DFT results

IrZn/a-HfSiO$_4$ interface by r2SCAN with HSE06 band edges (remark: a learned potential made the glass; doubtful) → barrier height Φ$_{Bp}$ 4.525 eV
In(101)/β-gallia-structured Ga$_2$O$_3$(100) by r2SCAN+rVV10 with HSE06 band edges → barrier height Φ$_{Bn}$ 0.31 eV
NiSi in contact with Ge(110) by r²SCAN → interface energy 1.06 J/m^2
Pb$_3$Pt/a-HfO$_2$ interface by r²SCAN (remark: a learned potential made the glass) → vacuum work function of the separated metal slab 3.851 eV, unrelaxed interfacial separation energy per unit area 0.316 J/m^2
TiAl(110) on a Ba$_3$Nb$_2$O$_8$(01$\bar{1}$2) substrate by r2SCAN+rVV10 with HSE06 band edges (remark: this method failed a lab check: a barrier's change between two metals on one substrate) → barrier height Φ$_{Bn}$ 1.70 eV, barrier height Φ$_{Bp}$ 4.49 eV
F-43m CdTe(110) on P-4m2 HgCdTe2(112) [zincblende (110)], fit 3 by r2SCAN+rVV10 (remark: not checked against measurements) → barrier height for holes going from the film to the substrate -0.20 eV, barrier height for electrons going from the substrate to the film 0.68 eV
interface of GaSb with Zn$_{0.9375}$Mg$_{0.0625}$Te, (110) orientation, at the in-plane lattice constant of GaSb by HSE06+SOC → barrier height for holes going from the first layer to the second layer 0.852 eV, calculated bandgap of the first layer 0.593 eV, calculated bandgap of the second layer 1.993 eV
Sn in place of Ge or Si at the interface of NiSi0.5Ge0.5(10-1) on Si0.5Ge0.5(111), 1.88×10¹⁴ per cm² by HSE (remark: an idealized interface; the same calculation in r2SCAN failed its lab check) → segregation energy E$_{seg}$ from the Si$_{0.5}$Ge$_{0.5}$ interior -0.51 eV, segregation energy E$_{seg}$ from the NiSi$_{0.5}$Ge$_{0.5}$ interior -0.47 eV, partition energy E$_{part}$ (in NiSi$_{0.5}$Ge$_{0.5}$ − in Si$_{0.5}$Ge$_{0.5}$) -0.04 eV, change in n-type Schottky barrier height (doped − undoped) -0.04 eV